[r2SCAN+rVV10] MeSH adsorbed on bare RuO2(110), coverage 0.85 per nm², intact (remark: the slab's magnetism is unchecked; the slab's magnetism is probably much exaggerated; at best metastable, as a reacted form is lower in r2SCAN+rVV10): shortest bond from adsorbate S to surface Ru = 2.44 Å, shortest hydrogen bond (S-H···O, from the adsorbate's H to the acceptor) = 2.01 Å, largest change in S-H bond length on adsorption = 0.021 Å, largest change in C-H bond length on adsorption = 0.007 Å, largest change in S-C bond length on adsorption = -0.002 Å
[ωB97M-V/SMD//B3LYP-D4] aqueous cleavage of the Si-Si bond of SiH3-SiH3 (a cluster model of silicon) by F⁻ with NH4⁺, 1 M pre-complexed etchant, +3 explicit H2O, associative route (remark: this method missed its lab check; rough, as its top isn't a saddle): Gibbs energy barrier at 25 °C (largest rise from the reactants or any minimum reached first) = 89.8 kJ/mol, log10 of the Eyring rate per bond in s⁻¹ (25 °C, 1 mol/L of preassociated etchant) = -2.9
[ωB97M-V//r2SCAN+rVV10] PhSH adsorbed on β-Si3N4(0001) with 6.0 NH2 and 6.0 NH per nm², molecular adsorption, coverage 0.67 nm⁻² (remark: not checked against measurements): adsorption energy (negative if bound) = -0.58 eV
[B2GP-PLYP-D3(BJ)//ωB97X-D3(BJ)] the gas-phase ion-pair formation e⁻ + TiCl3(NH3) → TiCl3⁻ + NH3⁺ + e⁻ (remark: not checked against measurements): thermochemical threshold energy at 0 K = 9.33 eV
[LAK on r2SCAN geometries] InGaZnO₄ in a low-density amorphous state at 5.53 g/cm³, O atom (bonded to 1 In and 2 Ga; 3.99 Å from the defect) at an O vacancy (charge +2; the missing O was bonded to 2 In and 1 Ga; nearest metals In at 2.2 Å, Ga at 2.3 Å, In at 2.4 Å, In at 3.3 Å and Ga at 3.6 Å) (remark: such values missed their lab check; a learned potential made the glass): quadrupole coupling C_Q of ¹⁷O = 5.12 MHz
[r2SCAN+rVV10 on rev-vdW-DF2 geometries] bare Ag(111) surface, ordered monolayer of the thiol C10H5F17S (R-SH → RS* + ½ H2, R = 1H,1H,2H,2H-perfluorodecyl), 2.32 molecules/nm², 1 per cell (remark: this kind of calculation missed its lab check; without the metal adatoms that real thiolates bind; such changes were mostly too negative): change in work function on coating = 0.33 eV
[PBEsol] α-cristobalite SiO₂(101) with 2.4 trimethylsilyl-capped oxygen atoms and 2.4 OH groups per nm², band of the symmetric C-H stretch of CH3 bonded to Si (12 modes per cell), simulation cell of 1.6 nm² (remark: not checked against measurements; one of several forms of this termination; rough, from few k-points): infrared intensity (per cell, summed over both in-plane directions) = 20 km/mol
[scalar-relativistic CCSD(T)] Ga + Ta system (two neutral atoms in free space), lowest electronic state found, relative to the separated-atom limit (remark: not checked against measurements; lacks spin-orbit coupling, which matters here): interaction energy (1 Å apart) = 167.8 eV, interaction energy (1.1 Å apart) = 106.2 eV, interaction energy (1.2 Å apart) = 68.01 eV, interaction energy (1.3 Å apart) = 44.04 eV, interaction energy (1.4 Å apart) = 28.54 eV, interaction energy (1.5 Å apart) = 18.48 eV
[r2SCAN+rVV10] B/P co-doped amorphous silica (3 B and 2 P per 14 Si, Si₂₈B₆P₄O₇₅ supercell), reaction P=O + HF → P(F)-OH of one molecule with one P=O bond, selected typical bond: 1.45 Å, bonds from target P to O: 1.45, 1.54, 1.57 and 1.60 Å, coordination of the double-bond O: 1 P (remark: the glass is a bond-switching model): zero-point correction to the energy of the molecule beside the bond before it reacts (relative to the free gas and the empty glass) = 0.08 eV, zero-point correction to the reaction energy (from the free gas and the empty glass) = 0.13 eV
[RPBE//r2SCAN+rVV10] LaCl₃(101̄0) facet, reaction La(CH3)2* + Cl* + CH4(g) → La(CH3)3* + HCl(g) at a top La atom (originally bonded to 8 Cl), cell area 1.96 nm² (remark: not checked against measurements): reaction energy of the ligand's uptake = 3.35 eV
[harmonic transition-state theory on optB88-vdW//rev-vdW-DF2] the reaction CH3NH2* → CH3NH* + H* on Al/Ni-terminated NiAl(110) (remark: the same calculation in rev-vdW-DF2 missed its lab check on barriers): log10 of the forward rate constant in s⁻¹ (200 °C) = 3.5, log10 of the forward rate constant in s⁻¹ (300 °C) = 5.2, log10 of the forward rate constant in s⁻¹ (400 °C) = 6.4, log10 of the backward rate constant in s⁻¹ (300 °C, per site at unit coverages) = 6.6, log10 of the reaction probability per collision from the gas (300 °C) = -2.3
[HSE06] missing O atom with N added, near the boundary of amorphous SiO₂ on amorphous InGaZnO₄, 2.2 Å deep in a-InGaZnO₄, measured from interface 1 (remark: one site in one model; this method missed its lab check): isotropic N-14 hyperfine coupling of the atom with the most spin (charge state +4) = 47.0 MHz
[ωB97M(2)//PBE0-D3(BJ)] the gas-phase reaction PF2 → PF + F: bond dissociation enthalpy at 298 K = 494.6 kJ/mol
[r2SCAN+rVV10//rev-vdW-DF2] CO overlayer on Ru(0001), A = 1.02 nm² (remark: a forced packing, past saturation): mean adsorption energy per adsorbate (negative if bound) (17.7 per nm²) = -1.10 eV
[B2GP-PLYP-D3(BJ)//ωB97X-D3(BJ)] the gas-phase ion-pair formation e⁻ + MoBr2(CO)2 → MoBr(CO)2⁺ + Br⁻ + e⁻ (remark: not checked against measurements; a ground state's spin is unsure): thermochemical threshold energy at 0 K = 8.11 eV
[HSE06 on r2SCAN geometries] amorphous In-Ga-O with In:Ga = 1:5, Ga atom (neighbours O at 1.81, 1.86, 1.87 and 1.89 Å; nearest metal In at 2.92 Å; 3.98 Å from the defect) at an O vacancy (charge +1; the missing O was bonded to 1 In and 2 Ga; nearest metals Ga at 1.9 Å, In at 2.2 Å, Ga at 2.4 Å, Ga at 3.4 Å and Ga at 3.7 Å) (remark: a learned potential made the glass; this form is never the stable one in HSE06): net s spin on the atom (in its PAW sphere) = 0.003 electrons, net p spin on the atom (in its PAW sphere) = 0.002 electrons, net d spin on the atom (in its PAW sphere) = 0.001 electrons
[DD-RSH-CAM] zinc blende indium monoarsenide, Ge(In) defect (remark: this method missed its lab check): highest stable charge = 1 e, lowest stable charge = 0.00 e
[PBE0-D3(BJ)] gas-phase reaction GeMe3Et → GeMe2Et + Me: bond dissociation enthalpy at 298 K = 328.0 kJ/mol, reaction entropy at 298 K and 1 bar = 168 J/(mol K)
[optB88-vdW//rev-vdW-DF2] CoSi (space group P213), (201) surface, outer planes as cut: Si/Co/Co/Co at depths of 0.0/0.2/0.3/0.8 Å (remark: not checked against measurements): surface energy (at mid-range chemical potentials) = 2.7 J/m2
[r2SCAN+rVV10] amorphous WO₃ with an OH density of 4.1 nm⁻², as a model of native W oxide, reaction O-H* + Mo(NtBu)2(NMe2)2 → O-Mo(NtBu)(NHtBu)(NMe2)2* (Mo(NtBu)2(NMe2)2 = bis(tert-butylimido)bis(dimethylamido)molybdenum), supercell area of 1.46 nm² (remark: not checked against measurements; one patch of a glass that a learned potential made): reaction energy (from the separated reactants to the adsorbed products) = -2.00 eV
[PBE0-D3(BJ)] the gas-phase reaction Hf(NMe2)3(OMe) → Hf(NMe2)3 + OMe: Hf-O distance to the leaving ligand in the reactant = 1.928 Å, total Wiberg-Mayer bond order to the leaving ligand = 0.95, relaxed force constant of the bond that breaks = 376 N/m, Bader charge on the leaving ligand in the reactant = -0.69 e, electronic dissociation energy to unrelaxed fragments = 514 kJ/mol
[RPBE on r2SCAN geometries] Ta2C (space group P-3m1), interstitial Ni (remark: not checked against measurements): solution energy (against bulk Ni) = 3.52 eV
[dielectric-dependent r2SCAN hybrid on r2SCAN geometries] gallium mononitride (space group P6₃mc), perfect basal screw dislocation, Burgers vector 1/3⟨11-20⟩, line along ⟨11-20⟩, core structure: shuffle set, in the middle of a six-membered ring, dipole array with cores 16 Å apart (remark: the same calculation in HSE06 missed its lab check): highest filled level above the bulk valence band (with a bulk gap of 3.7 eV) = 0.16 eV, lowest empty level above the bulk valence band (with a bulk gap of 3.7 eV) = 3.46 eV
[HSE06 (partly with r2SCAN force constants) + T-matrix and Boltzmann transport] rutile SnO2 (space group P42/mnm), Zn on Sn's site, charge -2, no free-carrier scattering, 1e20 defects/cm³ (remark: the same calculation in r2SCAN missed its lab check on dopants that give free carriers; the defect's scattering is probably a little low; the change in the bonds probably reaches beyond the atoms calculated): mean phonon-defect scattering rate (1.5 THz) = 0.81 ns⁻¹, mean phonon-defect scattering rate (2 THz) = 2.5 ns⁻¹, mean phonon-defect scattering rate (3 THz) = 16 ns⁻¹, mean phonon-defect scattering rate (4 THz) = 36 ns⁻¹, mean phonon-defect scattering rate (6 THz) = 59 ns⁻¹, mean phonon-defect scattering rate (8 THz) = 84 ns⁻¹